| Crystal | Case | Functional | Remark | Result |
|---|---|---|---|---|
| polar orthorhombic HfO2 (space group 29) with a cation-site Ce fraction of 12.5% | ε = 0% (biaxial), (001) film, Hf28Ce4O64 SQS supercell, uniform P reversal, oxygen moving across the cation planes via a Pbcm structure | HSE06 on r²SCAN+rVV10 geometries | not checked against measurements | transition-state energy for polarization switching, relative to the initial polar state 193.6 meV per formula unit |
| AlN (wurtzite), Mg content 16.7% and Zr content 16.7% of cation sites | biaxially strained (-2%) (0001) film, single Al32Mg8Zr8N48 SQS, coherent polarization reversal through the layered hexagonal phase | r²SCAN+rVV10 | not checked against measurements | transition-state energy for polarization switching, relative to the initial polar state 396.4 meV per formula unit; energy difference between the reversed and initial states at fixed dopant positions -5.6 meV per formula unit; half the switched polarization along c 126.9 μC/cm2 |
| Ba-doped polar orthorhombic HfO2 (Pca2₁) with Ba on 6.25% of cation sites and charge-compensating vacancies on 3.12% of O sites | (001) thin film, -2% epitaxial strain, one Hf30Ba2O62 SQS supercell, lowest unconstrained path found for ferroelectric switching of 32 f.u. | r²SCAN+rVV10 | not checked against measurements; the path passes a structure below both polar states | transition-state energy for polarization switching, relative to the initial polar state 13.3 meV per formula unit |
| AlN (wurtzite), Zn content 16.7% and Si content 16.7% of cation sites | (0001) thin film, -1% epitaxial strain, one Al32Zn8Si8N48 SQS supercell, lowest unconstrained path found for ferroelectric switching of 48 f.u. | r²SCAN+rVV10 | not checked against measurements | transition-state energy for polarization switching, relative to the initial polar state 94.9 meV per formula unit |
| Gd-doped polar orthorhombic HfO2 (Pca2₁) with Gd on 6.25% of cation sites and charge-compensating vacancies on 1.56% of O sites | (001) thin film, in-plane biaxial strain -2%, one Hf30Gd2O63 quasirandom supercell, homogeneous ferroelectric switching along the polar/spacer layer-exchange path | r²SCAN+rVV10 | not checked against measurements | transition-state energy for polarization switching, relative to the initial polar state 72.1 meV per formula unit; energy difference between the reversed and initial states at fixed dopant positions 25.4 meV per formula unit; half the switched polarization along c 55.3 μC/cm2 |
| Nd-doped polar orthorhombic ZrO2 (Pca2₁) with Nd on 6.25% of cation sites and charge-compensating vacancies on 1.56% of O sites | (001) thin film, -2% epitaxial strain, one Zr30Nd2O63 SQS supercell, lowest unconstrained path found for ferroelectric switching of 32 f.u. | DFT (LDA) | not checked against measurements | transition-state energy for polarization switching, relative to the initial polar state 29.7 meV per formula unit |
| wurtzite AlN with Mg on 8.33% of the cation sites and V on 4.17% of the cation sites | stress-free, one quasi-random Al42Mg4V2N48 cell, lowest unconstrained path found for polarization reversal in 48 formula units | HSE06 on r²SCAN+rVV10 geometries | not checked against measurements | transition-state energy for polarization switching, relative to the initial polar state 80.8 meV per formula unit |
| Sr-doped polar orthorhombic Hf0.5Zr0.5O2 (Pca2₁) with Sr on 6.25% of cation sites and charge-compensating vacancies on 3.12% of O sites | (111) thin film, +2% epitaxial strain, one Hf15Zr15Sr2O62 SQS supercell, lowest unconstrained path found for ferroelectric switching of 32 f.u. | DFT-PBEsol | not checked against measurements; a lower form of the start was found late in this method | transition-state energy for polarization switching, relative to the initial polar state 30.2 meV per formula unit |